{"compound": "Si0.5Ge0.5(100)-(2×1), with one H on each dimer atom", "system": "reaction Ge-H* + PCl3 → Ge-Cl* + PHCl2, 1.22 nm² cell, gas at 10 Pa", "method": "transition-state theory on optB88-vdW//r²SCAN+rVV10", "remark": "r2SCAN+rVV10 missed its lab check on sticking probabilities; a lower path may exist; one random arrangement of the alloy", "log10 of the net rate per site in s⁻¹ at 150 °C, ignoring competing reactions": -8.1, "log10 of the net rate per site in s⁻¹ at 250 °C, ignoring competing reactions": -6.5, "log10 of the net rate per site in s⁻¹ at 350 °C, ignoring competing reactions": -5.4, "log10 of the net rate per site in s⁻¹ at 450 °C, ignoring competing reactions": -4.6}
{"compound": "amorphous In-Ga oxide (In:Ga = 1:2)", "system": "O atom (bonded to 3 In and 1 Ga; 3.63 Å from the defect) at interstitial H (charge -1; as a hydroxyl; nearest metals In at 2.6 Å, In at 2.7 Å, Ga at 2.9 Å, Ga at 3.0 Å and Ga at 3.2 Å)", "method": "DFT (r2SCAN)", "remark": "such values missed their lab check; a learned potential made the glass; metals trap two of the electrons, and in HSE06 such forms are almost never as stable as charge +1; includes a lasting rearrangement of the glass", "C_Q(¹⁷O) [MHz]": 2.45, "EFG asymmetry parameter η": 0.62}
{"compound": "gas-phase reaction Ti(nPr)Cl3 → TiHCl3 + propene", "method": "ωB97M(2)//PBE0-D3(BJ)", "remark": "not checked against measurements", "298 K reaction enthalpy [kJ/mol]": 141.3}
{"compound": "amorphous In-Ga-Zn-O (In:Ga:Zn = 2:1:1)", "system": "O atom (neighbours Ga at 2.01 Å (which has 5 O), In at 2.03 Å (4 O), In at 2.27 Å (5 O), In at 2.27 Å (5 O); 2.59 Å from the defect) at an O vacancy (charge 0; the missing O was bonded to 4 In; nearest metals In at 1.7 Å, In at 1.9 Å, In at 2.4 Å, In at 2.7 Å and In at 3.6 Å)", "method": "DFT (r2SCAN)", "remark": "such values missed their lab check; a learned potential made the glass", "C_Q(¹⁷O) [MHz]": -2.13, "EFG asymmetry parameter η": 0.52}
{"compound": "CF3 on the Ru(0001) surface covered by one monolayer of H occupying fcc threefold hollows", "system": "coverage 0.99 × 10¹⁴ cm⁻², molecular state", "method": "r²SCAN+rVV10", "remark": "at best metastable, as a reacted form is lower in r2SCAN+rVV10", "slab deformation energy [eV]": 0.50, "adsorbate deformation energy [eV]": 0.26, "interaction energy of adsorbate and substrate frozen in their adsorbed geometries [eV]": -2.20, "non-local van der Waals contribution to the adsorption energy [eV]": -0.26, "ΔZPVE upon adsorption [eV]": 0.03, "maximum adsorbate vibrational wavenumber (harmonic approximation) [1/cm]": 1047}
{"compound": "amorphous In-Ga-Zn-O (In:Ga:Zn = 2:2:1)", "system": "Zn atom (bonded to 4 O at 1.85 to 2.13 Å), pristine, quenched model 6", "method": "DFT (r2SCAN)", "remark": "such values missed their lab check; a learned potential made the glass", "⁶⁷Zn quadrupolar coupling constant C_Q [MHz]": -31.3, "EFG asymmetry parameter η": 0.54}
{"compound": "hexafluorobutadiene adsorbed on hydroxylated monoclinic HfO2(-111), with 2.3 terminal OH, 2.3 bridging OH and 2.3 H2O per nm²", "system": "coverage 0.76 per nm², reacted: split into F (on Hf) and C4F5 (on O), 1 C-F bond opened", "method": "RPBE-D3//r²SCAN+rVV10", "remark": "not checked against measurements; other products may be lower", "E_ads for reactive adsorption from the gas phase (negative if exothermic) [eV]": -2.02}
{"compound": "hydroxyl-terminated α-Al2O3(0001) (15.3 μ-OH/nm²)", "system": "gain peak (mostly the O-H stretch of hydrogen-bonded OH bonded to two Al) in the infrared difference spectrum (after less before, reacting groups only, field normal to the surface, 20 cm-1 line width) of the step O-H* + MoCl5 → O-MoCl4* + HCl, 1.4 nm² surface cell", "method": "r²SCAN+rVV10", "remark": "not checked against measurements; the product may have lower forms", "IR intensity increase ΔI per cell, as one line of the same peak height [km/mol]": 12}